DFT results

- Ti–I bond scission of TiI* to Ti* + I* over the Al termination of Al3Ti(110): r²SCAN+rVV10//rev-vdW-DF2 (remark: this method puts whole depositions too far uphill) reaction energy with each species adsorbed separately 0.86 eV